We ran PBEsol on La4Pt4MgCd (C2/m) and found that its longitudinal wave speed c_L in a polycrystal is 3.533 km s⁻¹, its isotropic aggregate V_S is 1.681 km s⁻¹ and its Debye temperature from elastic constants is 197.6 K. When monoclinic Cd4As3P5 (P2, No. 3) is calculated with LDA, the longitudinal wave speed c_L in a polycrystal is 4.209 km s⁻¹, the isotropic aggregate V_S is 2.292 km s⁻¹ and the Debye temperature from elastic constants is 272.1 K. When cubic Ba2P (Fm-3m, No. 225) is calculated with PET-OMAD-S (machine-learned potential), the longitudinal wave speed c_L in a polycrystal is 3.493 km s⁻¹, the isotropic aggregate V_S is 1.869 km s⁻¹ and the Debye temperature from elastic constants is 187.8 K. When orthorhombic LaAuSi (Pmma, No. 51) is calculated with PBEsol, the longitudinal wave speed c_L in a polycrystal is 3.810 km s⁻¹, the isotropic aggregate V_S is 1.822 km s⁻¹ and the Debye temperature from elastic constants is 215.8 K. We ran WC on cubic NaAu3ZrSe4 (P-43m, No. 215) and found that its longitudinal wave speed c_L in a polycrystal is 2.836 km s⁻¹, its isotropic aggregate V_S is 1.185 km s⁻¹ and its Debye temperature from elastic constants is 133.2 K. When cubic NbCoSi (F-43m, No. 216) is calculated with PET-OMat-S (machine-learned potential), the longitudinal wave speed c_L in a polycrystal is 7.070 km s⁻¹, the isotropic aggregate V_S is 3.799 km s⁻¹ and the Debye temperature from elastic constants is 512.1 K. We ran PET-OMat-S (machine-learned potential) on cubic Hf3TiRh4P4 (P-43m, No. 215) and found that its longitudinal wave speed c_L in a polycrystal is 5.110 km s⁻¹, its isotropic aggregate V_S is 2.485 km s⁻¹ and its Debye temperature from elastic constants is 322.3 K. We ran PBEsol on InGa3SbAs3 (Pm) and found that its longitudinal wave speed c_L in a polycrystal is 4.364 km s⁻¹, its isotropic aggregate V_S is 2.462 km s⁻¹ and its Debye temperature from elastic constants is 277.3 K. We ran PBEsol on monoclinic Cs2KTl3I6 (Cm, No. 8) and found that its longitudinal wave speed c_L in a polycrystal is 1.998 km s⁻¹, its isotropic aggregate V_S is 1.003 km s⁻¹ and its Debye temperature from elastic constants is 93.62 K. When rhombohedral V4SiGe3 (R3, No. 146) is calculated with PBEsol, the longitudinal wave speed c_L in a polycrystal is 6.567 km s⁻¹, the isotropic aggregate V_S is 3.600 km s⁻¹ and the Debye temperature from elastic constants is 499.3 K. We ran PBEsol on Fe2Pt3Mn (C2/m) (remark: not the ground state) and found that its longitudinal wave speed c_L in a polycrystal is 4.695 km s⁻¹, its isotropic aggregate V_S is 2.539 km s⁻¹ and its Debye temperature from elastic constants is 353.2 K. We ran PET-OMat-S (machine-learned potential) on cubic TiRhAs (F-43m, No. 216) and found that its longitudinal wave speed c_L in a polycrystal is 5.212 km s⁻¹, its isotropic aggregate V_S is 2.540 km s⁻¹ and its Debye temperature from elastic constants is 329.9 K.